DFT results

According to r2SCAN (on a learned potential's structures, which DFT didn't relax again where its forces were small, with any size correction from that potential's own relaxations), La9Ru4In5 in I4/mmm, No. 139 has a 3D percolation barrier for interstitial H migration of 1.04 eV.